Simulation summary

amorphous Ga57Ge23W20 oxide; r2SCAN with HSE06's shift (remark: a learned potential made the glass); calculated Tauc gap 4.26 eV; refractive index at 633 nm 1.869